When Ti₂Ni₄Cu₃ [P3̄m1, no. 164] is calculated with DFT-r2SCAN, the product of resistivity and electron mean free path along the least favourable axis is 26.6 ×10⁻¹⁶ Ω m².

When BaAu₄ [C2/m, no. 12] is calculated with DFT-r2SCAN, the Au–Au nearest-neighbor distance is 2.70 Å and the distance between the nearest barium and gold atoms is 3.48 Å.